Computed values

Crystal; Method; Remark; Result
PbSb₂O₆(112̄0) [P3̄1m] grown on MgB₉N(0001) [R3̄m], lattice match 2; r2SCAN+rVV10; -; "work of separation 3.54 J/m²; shortest distance across 1.46 Å; interface dipole -0.405 eV"
Fm-3m Rh(110) on Pm-3m Ca3BiN(110); r2SCAN+rVV10; this method failed a lab check: work of separation; work of separation 2.47 J/m²
P4/nmm LaOBr(001) on P4/nmm ThOTe(001); r2SCAN+rVV10; -; "work of separation 0.436 J/m²; shortest distance across 3.69 Å; interface dipole 0.000896 eV"
SrO(100) [Fm3̄m] grown on K₂S₃(010) [Cmc2₁]; r2SCAN+rVV10; -; "work of separation 0.478 J/m²; shortest distance across 2.76 Å; interface dipole 0.465 eV"
ZrO₂(110) [Fm3̄m] grown on NiWO₄(120) [P2/c]; r2SCAN+rVV10; -; "work of separation 1.88 J/m²; shortest distance across 1.85 Å; interface dipole -1.57 eV"
LaCuO₃(112̄0) [R3̄c] grown on NdTe(100) [Fm3̄m]; r2SCAN+rVV10; -; "work of separation 3.62 J/m²; shortest distance across 2.18 Å; contact potential 3.06 eV"
AgInS₂(101) [I4̄2d] grown on CdSe(110) [F4̄3m]; r2SCAN+rVV10; -; "work of separation 0.461 J/m²; shortest distance across 2.48 Å; interface dipole 0.466 eV"
Fm-3m Cu(111) on Pnma PtSi(011); r2SCAN+rVV10; -; "work of separation 2.79 J/m²; shortest distance across 2.20 Å; contact potential -0.0669 eV"
LiF(100) [Fm3̄m] grown on BaTiO₃(110) [P4mm], lattice match 2; r2SCAN+rVV10; -; "work of separation 0.483 J/m²; shortest distance across 1.96 Å; interface dipole -0.145 eV"
MgO(100) [Fm3̄m] grown on Cu₂ZnSiS₄(010) [Pmn2₁]; r2SCAN+rVV10; -; "work of separation 0.351 J/m²; shortest distance across 2.82 Å; interface dipole -0.200 eV"
V₈N(100) [P4₂/mnm] grown on ScPd₃(100) [Pm3̄m]; r2SCAN+rVV10; -; "work of separation 4.64 J/m²; shortest distance across 2.37 Å; contact potential 0.0575 eV"
Ir(100) [Fm3̄m] grown on Sc₂C(101̄0) [P3̄m1], lattice match 3; r2SCAN+rVV10; -; "work of separation 4.72 J/m²; shortest distance across 2.07 Å; contact potential 2.82 eV"